Calculated properties

ZrCo₂P₂ (P3̄m1, trigonal), +2% uniaxial strain along [11-20] by MACE-MPA-0 (machine-learned potential) => lowest optical phonon at the zone centre (negative if imaginary) 141.4 cm⁻¹
L12 ScRh₃, on the lattice of TaRh3 by rVV10 => lowest optical phonon at the zone centre (negative if imaginary) 157.1 cm⁻¹
CaScCu₂Pb₂ (P3̄m1, trigonal) by HSE => lowest optical phonon at the zone centre (negative if imaginary) 54.04 cm⁻¹
CH₅NO₂ (Pc, monoclinic), at 3 GPa by rVV10 => lowest optical phonon at the zone centre (negative if imaginary) 54.52 cm⁻¹
BiTaO₄ (bismuth orthotantalate) (I4₁/amd, tetragonal) by GGA-PBEsol => lowest optical phonon at the zone centre (negative if imaginary) 42.70 cm⁻¹
TaWN (P31m) by MACE-MPA-0 (machine-learned potential) => lowest optical phonon at the zone centre (negative if imaginary) 20.46 cm⁻¹
AsS₂ (C2/m, monoclinic) by rVV10 => lowest optical phonon at the zone centre (negative if imaginary) -100.5 cm⁻¹
ZrNi6Si4 (P-6m2) by GGA-PBEsol => lowest optical phonon at the zone centre (negative if imaginary) 108.8 cm⁻¹
Ti₂Co₃Al (R3̄m, rhombohedral), on the lattice of Sc2Co3Al by r²SCAN => lowest optical phonon at the zone centre (negative if imaginary) 27.19 cm⁻¹
MgYCu₄ (F4̄3m, cubic), on the lattice of MgYCo4 by r²SCAN => lowest optical phonon at the zone centre (negative if imaginary) 136.2 cm⁻¹
Ba₃Au₂Zn₂As₄ (P3̄m1, trigonal) by BLYP => lowest optical phonon at the zone centre (negative if imaginary) 32.46 cm⁻¹
TiNb₂Al (P4₂/mmc, tetragonal) by MACE-MPA-0 (machine-learned potential) => lowest optical phonon at the zone centre (negative if imaginary) 104.4 cm⁻¹